1. SnSe in Fmm2, no. 42: r2SCAN+rVV10 interband absorption onset energy 0.82 eV, absorptance averaged over the solar spectrum in the opaque limit 51 %, fraction of daylight transmitted by a 10-nm-thick film 17 %, spectral width of the indefinite-permittivity range 0.00 eV, mean imaginary part of the interband dielectric function from 800 to 2500 nm 5.6